DFT results

| compound | space group | system | method | result |
|---|---|---|---|---|
| orthorhombic CaRhIn4 | No. 51 | Sn dopant on an In site (next to 2 Ca, 8 In and 2 Rh), site fraction 1/16 | r2SCAN | a 8.667 Å; b lattice parameter 4.299 Å; lattice parameter c 7.432 Å; doped-site bond distance d_avg, averaged over the 12 nearest neighbours 3.157 Å; relative change in volume per atom 0.216 % |
| trigonal In2Ga4PAs5 | No. 156 | Pb dopant on an In site (next to 1 As and 3 P), 12.5% Pb-doped | r2SCAN | a 4.087 Å; lattice parameter c 20.29 Å; doped-site bond distance d_avg, averaged over the 4 nearest neighbours 2.685 Å; relative change in volume per atom 1.128 % |
| Cu2SiS3 | Fdd2 | I substituting for S (site 3 of 3), 1 in 12 | HSE06 | a 7.664 Å; b lattice parameter 22.77 Å; lattice parameter c 10.42 Å; doped-site bond distance d_avg, averaged over the 4 nearest neighbours 2.906 Å; relative change in volume per atom 6.069 % |
| Ga4AlP3As2 | R3m | Si substituting for Ga (site 1 of 4), 1 in 16 | r2SCAN | a 3.929 Å; lattice parameter c 47.63 Å; doped-site bond distance d_avg, averaged over the 4 nearest neighbours 2.355 Å; relative change in volume per atom -0.225 % |